DFT results

With HSE, we obtain for La2AuZn (Pm) a ΔEf of -0.56 eV atom⁻¹.
With HSE, we obtain for ScRhFeCd (F-43m) a ΔEf of -0.20 eV atom⁻¹.
Calculations on TiNbGaC (P6_3mc) with HSE yield a ΔEf of -0.83 eV atom⁻¹.
With LDA, we obtain for Sc3AlO (Cmmm) a ΔEf of -1.65 eV atom⁻¹.
Calculations on ScRhH6 (R-3m) with PBEsol+SOC (remark: doubtful: it includes the strain energy of another functional's geometry) yield a ΔEf of -0.31 eV atom⁻¹.
Calculations on ZrTi2PtO (I4/mcm) with HSE (remark: doubtful: it includes the strain energy of another functional's geometry) yield a ΔEf of -1.62 eV atom⁻¹.
Calculations on Ba4SbTe2Cl (I4/mmm) with LDA yield a ΔEf of -1.75 eV atom⁻¹.
With r²SCAN, we obtain for wurtsalt ZnZrN2 (P3m1) a ΔEf of -1.17 eV atom⁻¹.
With GGA-PBEsol, we obtain for Ag4Ge2TeS5 (Cm) a ΔEf of -0.19 eV atom⁻¹.
With HSE, we obtain for Lu2ScInGaN5 (Imm2) a ΔEf of -1.07 eV atom⁻¹.
With rev-vdW-DF2, we obtain for Ba2AgAu4Sb3 (P-4m2) a ΔEf of -0.54 eV atom⁻¹.
With PET-OMat-S (machine-learned potential), we obtain for La2NiSn3 (Pmm2) a ΔEf of -0.62 eV atom⁻¹.
With GGA-PBEsol, we obtain for CdHgZnS3 (Cm) a ΔEf of -0.55 eV atom⁻¹.
With vdW-DF-cx, we obtain for BaPdH2 (R-3m) a ΔEf of -0.54 eV atom⁻¹.
With r²SCAN, we obtain for Sc4Y3N7 (R3m) a ΔEf of -2.04 eV atom⁻¹.
Calculations on InNbS4 (P2/c) with MACE-MPA-0+D3(BJ) (machine-learned potential) yield a ΔEf of -0.72 eV atom⁻¹.
With HSE, we obtain for disodium diselenide (P-62m) (remark: doubtful: it includes the strain energy of another functional's geometry) a ΔEf of -0.88 eV atom⁻¹. Measurements on it find a formation enthalpy of -46.4 kcal/mol (298 K).
With rVV10, we obtain for Pb2Sn2S3Te (Amm2) a ΔEf of -0.54 eV atom⁻¹.
With TM, we obtain for CrNbWN3 (P3m1) (remark: not the ground state; doubtful) a ΔEf of -0.62 eV atom⁻¹.
Calculations on SrCa5Ga4As8 (C2) with r²SCAN yield a ΔEf of -1.02 eV atom⁻¹.
Calculations on Cs3KRb2Au3Cl3 (Cm) with MS-B86bl (remark: doubtful: it includes the strain energy of another functional's geometry) yield a ΔEf of -1.05 eV atom⁻¹.
With HSE, we obtain for Ti2Zr2N3 (C2/m) (remark: doubtful: it includes the strain energy of another functional's geometry) a ΔEf of -1.61 eV atom⁻¹.
With r²SCAN, we obtain for Mg7ZnSn4 (P-43m) a ΔEf of -0.20 eV atom⁻¹.
With PET-MAD-S 1.6 (machine-learned potential), we obtain for In3GaBi4 (P-43m) a ΔEf of -0.07 eV atom⁻¹.
Calculations on ZnCdGa4O8 (C2/m) with r²SCAN+D3(BJ) yield a ΔEf of -1.87 eV atom⁻¹.
Calculations on HfZrRh4 (F-43m) with r²SCAN yield a ΔEf of -0.64 eV atom⁻¹.
Calculations on Hf2SnSe4Te2 (C2/m) with r²SCAN+D3(BJ) yield a ΔEf of -0.96 eV atom⁻¹.
Calculations on BeMgSi2As4 (I-42m) with r²SCAN yield a ΔEf of -0.29 eV atom⁻¹.
Calculations on Ge5Sb3 (Pm-3m) with LAK yield a ΔEf of 0.39 eV atom⁻¹.
Calculations on YLi4Ag (F-43m) with WC yield a ΔEf of 0.00 eV atom⁻¹.
Calculations on CuZnAs (P6_3mc) with r²SCAN yield a ΔEf of -0.11 eV atom⁻¹.
Calculations on Na2SbInTe4 (P2/m) with r²SCAN yield a ΔEf of -0.62 eV atom⁻¹.